Relaxed structures from a DFT study of In on Ga's site at the perfect screw dislocation in GaP (F-43m)

They can include metastable forms and reference structures, such as a clean host or a free molecule. Learned potentials proposed many of the starting structures, and made any amorphous part.

The defect in the dipole's cell (Ga287InP288, charge +2), relaxed in r2SCAN:
576
Lattice="20.4179 -18.8984 1.9269 19.8643 18.8984 -1.9277 0 0 15.4207" pbc="T T T"
Ga 28.944 9.843 -0.936
P 13.309 8.982 -0.721
P 26.704 9.101 -0.731
Ga 13.302 6.623 -0.648
Ga 15.534 9.78 -0.578
Ga 22.232 9.862 -0.553
Ga 24.449 13.035 -0.578
P 17.795 5.884 -0.488
P 24.484 5.943 -0.547
Ga 20.016 6.692 -0.472
P 20.008 9.054 -0.515
P 15.534 12.14 -0.545
P 22.224 12.226 -0.493
Ga 17.752 12.952 -0.46
Ga 17.821 3.526 -0.344
P 17.733 15.313 -0.315
Ga 19.943 16.134 -0.289
Ga 39.153 0.383 0.023
P 19.873 18.491 -0.027
Ga 5.564 0.461 0.095
Ga 28.827 0.529 0.203
P 24.702 -3.514 0.374
Ga 13.571 -2.841 0.372
P 5.474 2.808 0.373
Ga 34.598 3.504 0.436
Ga 26.927 -2.701 0.46
P 32.355 2.77 0.639
Ga 7.698 3.558 0.611
Ga 11.347 -6.05 0.747
P 11.39 -3.731 0.664
P 7.699 5.929 0.713
P 29.223 -6.674 0.808
Ga 30.078 6.697 0.877
P 9.938 9.038 0.947
P 30.08 9.059 0.948
Ga 9.931 6.672 1.029
P 9.086 -6.695 1.073
Ga 31.443 -5.897 1.143
P 31.421 -3.495 1.226
Ga 27.833 3.678 1.244
P 27.826 6.008 1.167
Ga 12.177 9.784 1.16
Ga 25.589 9.885 1.236
P 12.234 2.679 1.294
P 14.437 5.854 1.321
P 25.589 12.253 1.305
Ga 6.766 -2.66 1.448
Ga 16.662 6.651 1.418
Ga 23.365 6.725 1.389
P 16.657 9.012 1.365
P 23.36 9.088 1.359
Ga 18.88 9.819 1.413
Ga 14.41 12.917 1.374
P 4.554 -3.497 1.517
Ga 33.678 -2.824 1.534
P 10.299 -0.55 1.505
P 25.63 2.799 1.517
Ga 14.448 3.492 1.468
P 21.142 5.917 1.462
P 18.871 12.181 1.462
Ga 21.091 12.991 1.457
P 18.948 2.739 1.617
Ga 21.162 3.555 1.602
P 21.06 15.351 1.613
Ga 12.436 0.355 1.847
Ga 25.581 0.428 1.832
P 33.592 -0.486 1.941
P 16.82 -0.433 1.949
P 23.403 -0.378 1.91
Ga 2.198 0.421 1.924
Ga 19.024 0.385 1.898
P 6.685 -0.321 2.004
Ga 35.803 0.36 1.954
P 19.224 -16.158 2.211
Ga 21.437 -15.338 2.221
P 21.336 -3.544 2.203
Ga 16.882 -2.792 2.193
Ga 23.549 -2.727 2.241
P 14.67 -3.601 2.318
P 35.736 2.71 2.308
Ga 4.36 3.587 2.312
P 21.416 -12.976 2.358
Ga 16.945 -12.237 2.404
Ga 23.638 -12.172 2.428
Ga 19.159 -9.074 2.405
P 19.148 -6.711 2.355
Ga 14.681 -5.962 2.45
Ga 21.368 -5.905 2.359
P 14.72 -13.031 2.503
P 16.936 -9.875 2.454
P 23.637 -9.806 2.457
P 25.867 -6.636 2.509
P 28.13 -3.479 2.517
Ga 10.194 -2.798 2.502
Ga 25.862 -9 2.584
P 8.822 2.888 2.624
Ga 12.457 -9.104 2.66
P 12.459 -6.748 2.672
Ga 28.107 -5.857 2.682
Ga 31.212 3.546 2.671
Ga 28.895 0.567 2.839
P 31.216 5.904 2.75
Ga 8.742 0.567 2.896
Ga 28.949 9.861 2.924
P 11.076 5.87 3.02
P 32.601 -6.757 3.067
Ga 7.962 -5.859 3.059
P 28.966 2.889 3.126
Ga 11.073 3.499 3.122
Ga 26.711 6.743 3.144
P 13.298 9.013 3.136
P 26.71 9.104 3.138
P 7.984 -3.481 3.219
Ga 30.344 -2.795 3.231
Ga 13.304 6.647 3.209
P 24.485 5.95 3.311
P 20.006 9.047 3.338
Ga 15.53 9.787 3.279
Ga 22.23 9.855 3.302
P 15.527 12.148 3.313
Ga 24.448 13.026 3.271
P 34.824 -3.627 3.435
Ga 24.504 3.589 3.434
P 17.789 5.872 3.366
Ga 20.011 6.685 3.381
P 22.224 12.218 3.359
Ga 17.747 12.957 3.397
Ga 3.408 -2.724 3.5
P 15.586 2.701 3.453
P 22.289 2.777 3.547
Ga 17.808 3.511 3.513
P 17.722 15.319 3.545
Ga 37.031 -2.797 3.554
Ga 19.934 16.139 3.572
P 26.834 -0.321 3.734
P 3.266 -0.377 3.835
P 20.145 -0.405 3.846
P 36.988 -0.439 3.816
Ga 15.624 0.355 3.82
Ga 22.334 0.421 3.819
P 19.857 18.495 3.847
P 13.379 -0.457 3.92
Ga 5.446 0.429 3.915
Ga 32.594 0.361 3.945
Ga 39.184 0.386 3.855
P 22.564 -16.122 4.127
P 18.008 -3.578 4.132
Ga 20.218 -2.762 4.105
Ga 18.092 -15.378 4.168
P 24.698 -3.495 4.224
Ga 13.52 -2.808 4.226
P 30.452 -0.549 4.236
P 5.485 2.8 4.23
P 18.07 -13.014 4.311
Ga 20.292 -12.205 4.294
P 20.285 -9.841 4.334
P 22.503 -6.669 4.309
Ga 18.029 -5.939 4.278
Ga 26.912 -2.662 4.291
Ga 34.597 3.499 4.296
P 24.759 -12.951 4.361
Ga 15.815 -9.104 4.399
Ga 22.51 -9.035 4.37
P 15.81 -6.743 4.363
Ga 24.728 -5.862 4.396
Ga 13.593 -12.255 4.476
Ga 26.983 -12.164 4.53
P 13.592 -9.899 4.541
P 26.984 -9.805 4.533
P 11.275 -3.505 4.501
P 32.379 2.69 4.476
Ga 7.687 3.675 4.506
Ga 11.297 -5.9 4.596
P 7.682 6.005 4.581
P 29.231 -6.698 4.666
Ga 30.071 6.692 4.733
Ga 29.221 -9.059 4.752
P 9.941 9.047 4.804
P 30.076 9.054 4.802
P 9.077 -6.668 4.936
Ga 9.935 6.684 4.883
Ga 31.492 -6.053 4.993
P 27.841 5.933 5.034
Ga 12.178 9.786 5.048
P 31.538 -3.733 5.067
Ga 27.842 3.561 5.135
Ga 25.579 9.89 5.091
P 12.221 2.63 5.179
P 14.43 5.836 5.172
Ga 23.359 6.721 5.246
P 16.657 9.004 5.215
P 23.354 9.084 5.216
P 25.573 12.249 5.165
Ga 14.407 12.92 5.237
Ga 6.785 -2.697 5.277
Ga 14.441 3.467 5.332
P 21.137 5.917 5.317
Ga 16.657 6.641 5.272
Ga 18.881 9.816 5.266
P 18.876 12.18 5.312
Ga 21.098 12.993 5.309
P 4.562 -3.512 5.364
Ga 33.721 -2.848 5.373
P 25.618 2.807 5.372
Ga 8.714 0.525 5.513
P 18.946 2.74 5.469
Ga 21.16 3.558 5.454
P 21.074 15.356 5.46
Ga 25.705 0.458 5.642
P 33.788 -0.493 5.73
P 16.815 -0.44 5.745
Ga 19.009 0.384 5.723
P 6.577 -0.371 5.79
P 23.487 -0.364 5.756
Ga 2.196 0.421 5.813
Ga 35.937 0.362 5.796
Ga 12.345 0.318 5.917
Ga 16.873 -2.796 6.034
P 19.23 -16.158 6.062
Ga 21.441 -15.342 6.072
P 14.663 -3.609 6.142
P 21.347 -3.536 6.064
Ga 23.562 -2.715 6.102
P 21.419 -12.98 6.212
P 19.152 -6.707 6.215
Ga 21.374 -5.9 6.217
P 35.759 2.703 6.155
Ga 4.357 3.587 6.153
Ga 16.943 -12.238 6.262
Ga 23.641 -12.174 6.284
P 16.937 -9.875 6.315
P 23.634 -9.812 6.311
Ga 19.161 -9.072 6.263
Ga 14.678 -5.97 6.291
P 28.089 -3.513 6.34
P 14.719 -13.037 6.368
Ga 25.861 -9.022 6.434
P 25.855 -6.658 6.358
P 8.817 2.764 6.413
Ga 12.452 -9.107 6.484
P 12.45 -6.747 6.469
Ga 28.086 -5.878 6.525
P 30.426 -0.568 6.54
Ga 31.184 3.507 6.523
Ga 10.193 -2.892 6.57
P 31.205 5.876 6.596
Ga 28.943 9.845 6.78
Ga 7.942 -5.871 6.929
Ga 30.339 -2.895 6.873
P 10.284 -0.567 6.911
P 11.063 5.864 6.87
P 32.597 -6.756 6.981
P 28.961 2.77 7.042
Ga 11.035 3.498 6.951
Ga 26.702 6.748 6.971
P 13.309 8.978 6.988
P 26.703 9.102 6.981
P 7.944 -3.507 7.107
Ga 13.303 6.621 7.062
Ga 15.535 9.774 7.13
Ga 24.45 13.035 7.133
P 17.795 5.884 7.223
P 24.483 5.943 7.164
Ga 20.016 6.692 7.239
P 20.008 9.054 7.196
Ga 22.232 9.861 7.158
P 15.538 12.133 7.16
P 22.224 12.226 7.218
Ga 17.754 12.95 7.249
P 34.813 -3.62 7.31
Ga 3.423 -2.717 7.348
P 15.611 2.707 7.314
Ga 24.499 3.581 7.305
Ga 37.022 -2.8 7.422
P 22.282 2.776 7.399
Ga 17.821 3.526 7.368
P 17.737 15.31 7.394
Ga 19.946 16.132 7.42
Ga 32.489 0.316 7.548
Ga 22.329 0.418 7.643
P 3.354 -0.366 7.694
P 20.121 -0.402 7.688
P 26.714 -0.374 7.653
P 36.968 -0.445 7.718
Ga 15.785 0.365 7.67
Ga 39.16 0.384 7.735
P 19.883 18.489 7.68
P 13.635 -0.484 7.757
Ga 5.568 0.461 7.805
Ga 28.85 0.528 7.926
P 22.56 -16.12 7.987
Ga 18.103 -15.372 8.023
P 17.992 -3.573 7.985
Ga 20.205 -2.759 7.955
Ga 20.295 -12.206 8.147
Ga 18.019 -5.937 8.132
P 24.703 -3.513 8.083
Ga 13.571 -2.841 8.083
P 5.474 2.808 8.084
Ga 34.584 3.467 8.132
P 18.075 -13.013 8.166
P 24.761 -12.95 8.22
P 20.286 -9.844 8.189
Ga 22.509 -9.039 8.225
P 15.796 -6.738 8.219
P 22.501 -6.676 8.165
Ga 26.926 -2.701 8.168
Ga 13.577 -12.251 8.33
Ga 15.803 -9.103 8.255
Ga 24.726 -5.874 8.25
P 32.363 2.629 8.294
Ga 7.698 3.557 8.321
Ga 26.98 -12.146 8.415
P 13.572 -9.882 8.395
P 26.985 -9.79 8.402
P 11.39 -3.73 8.376
P 7.699 5.928 8.423
P 29.222 -6.679 8.517
Ga 11.346 -6.049 8.459
Ga 29.227 -9.048 8.61
Ga 30.081 6.687 8.586
Ga 9.93 6.67 8.739
P 9.937 9.035 8.657
P 30.081 9.052 8.659
P 9.085 -6.693 8.787
Ga 31.444 -5.913 8.854
P 31.424 -3.521 8.935
P 27.825 6.006 8.877
Ga 12.178 9.777 8.871
Ga 25.588 9.885 8.947
P 12.233 2.68 9.005
Ga 27.835 3.676 8.952
P 14.436 5.854 9.032
P 25.588 12.253 9.016
Ga 16.661 6.651 9.129
Ga 23.364 6.725 9.1
P 16.656 9.013 9.077
P 23.358 9.088 9.071
Ga 18.879 9.819 9.124
Ga 14.41 12.911 9.07
P 4.554 -3.498 9.228
Ga 33.669 -2.818 9.222
Ga 6.766 -2.66 9.159
P 10.299 -0.55 9.216
P 25.631 2.796 9.226
Ga 14.448 3.492 9.179
P 21.141 5.917 9.173
P 18.87 12.181 9.174
Ga 21.091 12.991 9.168
P 18.948 2.739 9.329
Ga 21.161 3.555 9.313
P 21.06 15.351 9.324
P 33.527 -0.466 9.526
Ga 25.587 0.423 9.533
P 23.406 -0.38 9.617
Ga 2.204 0.421 9.633
Ga 12.436 0.355 9.558
Ga 19.024 0.385 9.609
Ga 35.773 0.354 9.639
P 16.819 -0.434 9.659
P 6.686 -0.321 9.716
P 19.225 -16.158 9.922
Ga 21.438 -15.338 9.933
P 21.335 -3.546 9.912
Ga 16.882 -2.792 9.904
P 14.67 -3.603 10.029
Ga 23.548 -2.729 9.95
P 35.726 2.701 10.015
Ga 4.36 3.586 10.023
P 21.415 -12.977 10.069
Ga 16.934 -12.252 10.114
Ga 23.637 -12.173 10.139
Ga 19.154 -9.08 10.115
P 19.145 -6.716 10.065
Ga 21.366 -5.908 10.069
P 14.708 -13.06 10.21
P 16.93 -9.886 10.165
P 23.635 -9.808 10.167
P 25.863 -6.641 10.219
Ga 14.68 -5.964 10.161
P 28.121 -3.49 10.222
Ga 10.193 -2.797 10.213
Ga 25.86 -9.004 10.294
P 8.822 2.888 10.335
Ga 12.456 -9.107 10.371
P 12.458 -6.751 10.383
Ga 28.102 -5.866 10.391
Ga 31.221 3.493 10.355
P 31.22 5.865 10.445
Ga 28.875 0.564 10.525
Ga 8.741 0.567 10.607
Ga 28.948 9.861 10.631
P 11.076 5.871 10.731
P 32.601 -6.766 10.777
Ga 7.961 -5.856 10.771
P 28.965 2.881 10.833
Ga 11.074 3.499 10.832
P 13.298 9.014 10.848
P 26.71 9.103 10.848
P 7.983 -3.479 10.931
Ga 30.336 -2.816 10.922
Ga 13.304 6.648 10.92
Ga 26.71 6.742 10.853
P 24.485 5.948 11.021
P 20.005 9.047 11.05
Ga 15.529 9.792 10.989
Ga 22.229 9.855 11.013
P 15.522 12.154 11.021
Ga 24.447 13.026 10.982
P 34.826 -3.634 11.116
Ga 24.505 3.587 11.142
P 17.788 5.873 11.077
Ga 20.01 6.685 11.092
P 22.223 12.218 11.071
Ga 17.744 12.959 11.107
Ga 3.407 -2.724 11.211
P 15.586 2.701 11.163
Ga 17.808 3.512 11.223
Ga 37.031 -2.798 11.258
P 22.29 2.776 11.257
P 17.717 15.322 11.254
Ga 19.93 16.14 11.281
P 26.828 -0.329 11.444
P 3.267 -0.377 11.547
P 36.983 -0.438 11.499
Ga 15.624 0.355 11.53
Ga 22.336 0.42 11.526
P 13.379 -0.457 11.63
P 20.146 -0.407 11.555
Ga 32.579 0.342 11.585
Ga 5.446 0.429 11.627
Ga 39.181 0.384 11.551
P 19.849 18.496 11.552
P 22.564 -16.123 11.838
P 18.007 -3.58 11.842
Ga 20.218 -2.764 11.815
Ga 18.084 -15.385 11.877
P 24.694 -3.5 11.934
Ga 13.521 -2.808 11.937
P 30.432 -0.568 11.885
P 5.485 2.801 11.941
P 18.064 -13.021 12.022
Ga 20.287 -12.21 12.004
P 20.281 -9.845 12.045
P 22.499 -6.673 12.019
Ga 18.028 -5.942 11.988
Ga 26.909 -2.671 12
Ga 34.589 3.489 12.005
P 24.758 -12.953 12.072
Ga 15.812 -9.11 12.108
Ga 22.506 -9.039 12.08
P 15.809 -6.748 12.073
Ga 24.724 -5.867 12.105
Ga 13.589 -12.269 12.181
Ga 26.982 -12.167 12.241
P 13.59 -9.91 12.249
P 26.982 -9.809 12.243
P 11.275 -3.506 12.211
P 32.374 2.667 12.189
Ga 7.687 3.675 12.217
Ga 11.297 -5.901 12.305
P 7.683 6.006 12.292
P 29.226 -6.705 12.376
Ga 30.071 6.685 12.425
Ga 29.219 -9.064 12.461
P 9.94 9.048 12.516
P 30.076 9.049 12.503
P 9.077 -6.668 12.645
Ga 9.935 6.685 12.594
Ga 31.488 -6.06 12.7
P 27.842 5.93 12.741
P 31.532 -3.744 12.766
Ga 27.845 3.559 12.842
Ga 12.177 9.79 12.76
Ga 25.579 9.89 12.8
P 12.221 2.631 12.889
P 14.43 5.837 12.884
P 16.655 9.009 12.926
P 23.355 9.084 12.926
P 25.573 12.249 12.875
Ga 6.784 -2.696 12.988
Ga 14.441 3.468 13.043
P 21.137 5.917 13.027
Ga 16.656 6.645 12.983
Ga 23.36 6.721 12.956
Ga 18.879 9.819 12.977
P 18.873 12.183 13.023
Ga 14.405 12.924 12.95
Ga 21.096 12.995 13.02
P 4.561 -3.512 13.076
Ga 33.729 -2.885 13.054
P 25.619 2.806 13.081
Ga 8.713 0.525 13.225
P 18.947 2.739 13.179
Ga 21.161 3.557 13.164
P 21.07 15.358 13.171
P 33.824 -0.547 13.312
Ga 25.701 0.458 13.35
Ga 19.011 0.383 13.433
P 6.576 -0.37 13.502
P 16.816 -0.441 13.455
P 23.485 -0.366 13.466
Ga 2.19 0.421 13.522
Ga 35.945 0.355 13.486
Ga 12.345 0.319 13.627
Ga 16.874 -2.796 13.743
P 19.223 -16.161 13.771
Ga 21.436 -15.344 13.783
P 21.347 -3.538 13.775
Ga 23.562 -2.717 13.813
P 21.416 -12.983 13.922
P 19.151 -6.71 13.926
Ga 21.373 -5.902 13.928
P 14.663 -3.61 13.852
P 35.746 2.698 13.869
Ga 4.356 3.586 13.863
Ga 16.939 -12.243 13.972
Ga 23.637 -12.178 13.994
P 16.934 -9.879 14.025
P 23.629 -9.816 14.021
Ga 19.158 -9.074 13.974
Ga 14.678 -5.971 14
P 28.073 -3.535 14.05
P 14.714 -13.045 14.077
Ga 25.857 -9.029 14.145
P 25.846 -6.668 14.069
P 8.818 2.764 14.124
Ga 12.452 -9.11 14.19
P 12.45 -6.75 14.178
Ga 28.076 -5.893 14.236
P 30.31 -0.608 14.153
Ga 31.176 3.535 14.238
Ga 10.193 -2.892 14.279
P 31.2 5.897 14.298
Ga 7.942 -5.871 14.638
Ga 30.321 -2.914 14.565
P 10.285 -0.567 14.621
P 11.063 5.865 14.581
P 32.594 -6.751 14.692
Ga 11.035 3.499 14.662
Ga 26.704 6.747 14.68
P 7.944 -3.508 14.817
P 28.961 2.773 14.755
P 34.807 -3.615 15.022
P 15.612 2.707 15.024
Ga 24.5 3.581 15.014
Ga 37.018 -2.798 15.132
Ga 3.42 -2.716 15.059
P 22.282 2.776 15.109
In 32.454 0.331 15.263
P 3.348 -0.365 15.405
P 20.122 -0.402 15.398
P 26.694 -0.374 15.371
P 36.958 -0.443 15.426
Ga 15.785 0.364 15.38
Ga 22.33 0.418 15.353
P 13.636 -0.485 15.466
P 22.558 -16.12 15.697
Ga 18.094 -15.376 15.734
P 17.992 -3.572 15.695
Ga 20.206 -2.759 15.665
Ga 18.02 -5.936 15.843
P 18.073 -13.015 15.876
P 24.761 -12.949 15.93
Ga 20.293 -12.208 15.857
P 20.285 -9.845 15.899
Ga 22.508 -9.04 15.936
P 15.797 -6.736 15.929
P 22.5 -6.677 15.876
Ga 13.579 -12.246 16.039
Ga 15.804 -9.1 15.964
Ga 24.725 -5.875 15.962
Ga 26.98 -12.145 16.126
P 13.572 -9.878 16.104
P 26.986 -9.789 16.112
Ga 29.228 -9.045 16.321
